Simulation summary

| Crystal | Functional | Remark | Density [g/cm³] |
|---|---|---|---|
| amorphous InGaZnO4 | r2SCAN+rVV10 | a learned potential made the glass | 6.12 |